{"compound": "clean W(100) surface", "system": "one impact of a neutral 15 eV He atom, incident along the normal, on a line that passes 1.45 Å from W at the top and 1.35 Å from W 1.5 Å below the top, slab at 0 K", "method": "r2SCAN molecular dynamics", "remark": "not checked against measurements; one trajectory, not a mean", "relaxed depth of the He that stays (below the host's highest atom, negative above it) [Å]": 6.4, "distance from the He that stays to the nearest W atom (after relaxing) [Å]": 1.83, "number of the slab's bonds left broken (between the atoms that remain, after relaxing)": 0.00}